Computed values

The reaction O-H* + Hf(OiPr)4 → O-Hf(OiPr)3* + iPrOH (Hf(OiPr)4 = tetraisopropoxohafnium) at a full inhibitor layer of bis(dimethylamino)dimethylsilane (bound by SiMe2(NMe2)2 + H* → SiC4H12N* + C2H7N; 1.7 per nm²) on non-crystalline HfO2 with 6.7 surface OH groups per square nanometer (1.19 nm² cell) was studied in HSE06-D3(BJ)//r2SCAN+rVV10 (remark: not checked against measurements; a surface atom is drawn up, over an unknown barrier; one patch of a glass that a learned potential made), where its adsorbed-product state energy with respect to the isolated reactants equals -0.43 eV and its energy of the separated products relative to the separated reactants equals 0.22 eV.